DFT results

La3Ga (P63/mmc) | DFT-r2SCAN | formation energy per atom -0.35 eV per atom
CoB<sub>2</sub>O<sub>3</sub>F<sub>2</sub> (#146) | r2SCAN+U+rVV10 | formation energy per atom -2.47 eV per atom
NaZn4TlSb4 (I4) | DFT-r2SCAN | formation energy per atom -0.13 eV per atom
SrLaTiMoO<sub>6</sub> (#4) | DFT-r2SCAN | formation energy per atom -3.14 eV per atom
Ba<sub>5</sub>Lu<sub>2</sub>Hf<sub>5</sub>O<sub>18</sub> (#6) | DFT-HSE06 | formation energy per atom -3.45 eV per atom
RbNaCu<sub>6</sub>S<sub>4</sub> (#8) | DFT-r2SCAN | formation energy per atom -0.54 eV per atom
CaLu<sub>2</sub>HfO<sub>6</sub> (#7) | r2SCANh | formation energy per atom -3.73 eV per atom
Co<sub>7</sub>Si (#229) | DFT-r2SCAN | formation energy per atom -0.11 eV per atom